DFT results

Q: What does DFT (r2SCAN) give for hexagonal LiBeSb (P6$_3$mc)?
A: The bulk modulus B$_0$ is 58 GPa.

Q: What does r²SCAN+rVV10 give for monoclinic calcium metaphosphate (C2/c)?
A: The bulk modulus B$_0$ is 52 GPa.

Q: What does DFT (r2SCAN) give for orthorhombic MgCuZn (Imma)?
A: The bulk modulus B$_0$ is 93 GPa.
Measurements on MgCuZn (phase not stated) find a bulk modulus of 58 GPa.

Q: What does DFT (r2SCAN) give for BaAc2ThGeS3 (P4/mmm)?
A: The bulk modulus B$_0$ is 69 GPa.

Q: What does DFT (r2SCAN) give for tetragonal CaTiAl$_4$ (P4/nmm)?
A: The bulk modulus B$_0$ is 59 GPa.

Task: estimate the DFT (r2SCAN) result for monoclinic FeCo$_3$Sb$_4$ (C2/m).
Answer: bulk modulus B$_0$ 77 GPa

Task: estimate the DFT (r2SCAN) result for orthorhombic LiPt$_2$Cu$_3$ (Pmmm).
Answer: bulk modulus B$_0$ 158 GPa

Task: estimate the DFT (r2SCAN) result for tetragonal BaLaAlOsSiO$_3$ (P4/nmm).
Answer: bulk modulus B$_0$ 129 GPa

Task: estimate the DFT (r2SCAN) result for L12 vanadium trialuminide.
Answer: bulk modulus B$_0$ 102 GPa

Task: estimate the DFT (r2SCAN) result for hexagonal Ba$_3$Sc$_2$Te$_2$O$_{12}$ (P$\bar{6}$m2).
Answer: bulk modulus B$_0$ 96 GPa

Q: What does r²SCAN+rVV10 give for ZnHfTe (P4/nmm)?
A: The bulk modulus B$_0$ is 90 GPa.

Q: What does DFT (r2SCAN) give for orthorhombic Ti$_2$AlGe$_3$ (Amm2)?
A: The bulk modulus B$_0$ is 120 GPa.